Calculated properties

DFT (r2SCAN) predicts that Zr2Pt2AlBi in I-42d has a pressure coefficient of the band gap dE_g/dP of 12.6 meV/GPa, a calculated band-gap deformation potential dE_g/d ln V of -1.70 eV, a calculated hydrostatic deformation potential of the lowest direct gap (dE/d ln V) of -1.70 eV and a bulk modulus under hydrostatic loading of 135 GPa.
r2SCAN+rVV10 gives K2NiF4-type rubidium tetrachlorocadmate a pressure coefficient of the band gap dE_g/dP of 12.3 meV/GPa, a calculated band-gap deformation potential dE_g/d ln V of -0.31 eV, a calculated hydrostatic deformation potential of the lowest direct gap (dE/d ln V) of -2.68 eV and a bulk modulus under hydrostatic loading of 25.1 GPa.
DFT (r2SCAN) gives MgMnCr4Se8 in F-43m a pressure coefficient of the band gap dE_g/dP of 14.1 meV/GPa, a calculated band-gap deformation potential dE_g/d ln V of -1.03 eV, a calculated hydrostatic deformation potential of the lowest direct gap (dE/d ln V) of -1.32 eV, a logarithmic derivative of the magnetic moment with respect to volume of 0.35 and a bulk modulus under hydrostatic loading of 73.2 GPa.
r2SCAN+rVV10 predicts that Ba₂Te₂S₅ in #2 has a pressure coefficient of the band gap dE_g/dP of -99.7 meV/GPa, a calculated band-gap deformation potential dE_g/d ln V of 2.34 eV, a calculated hydrostatic deformation potential of the lowest direct gap (dE/d ln V) of 2.54 eV and a bulk modulus under hydrostatic loading of 23.5 GPa.
DFT (r2SCAN) predicts that Ta₂FePtSn₂ in #122 has a pressure coefficient of the band gap dE_g/dP of 3.4 meV/GPa, a calculated band-gap deformation potential dE_g/d ln V of -0.61 eV, a calculated hydrostatic deformation potential of the lowest direct gap (dE/d ln V) of -0.91 eV and a bulk modulus under hydrostatic loading of 181 GPa.
r2SCAN+rVV10 gives PtO₂(O₂) in #12 a pressure coefficient of the band gap dE_g/dP of 8.3 meV/GPa, a calculated band-gap deformation potential dE_g/d ln V of -0.20 eV, a calculated hydrostatic deformation potential of the lowest direct gap (dE/d ln V) of -0.27 eV, a logarithmic derivative of the magnetic moment with respect to volume of 0.00 and a bulk modulus under hydrostatic loading of 24.4 GPa.
r2SCAN+rVV10 predicts that MgSb₂Te₄ in #12 has a pressure coefficient of the band gap dE_g/dP of -19.0 meV/GPa, a calculated band-gap deformation potential dE_g/d ln V of 0.67 eV and a bulk modulus under hydrostatic loading of 35.1 GPa.
DFT (r2SCAN) predicts that Cu₂GeO₃ in #9 has a pressure coefficient of the band gap dE_g/dP of 16.6 meV/GPa, a calculated band-gap deformation potential dE_g/d ln V of -1.20 eV, a calculated hydrostatic deformation potential of the lowest direct gap (dE/d ln V) of -0.94 eV and a bulk modulus under hydrostatic loading of 72.6 GPa.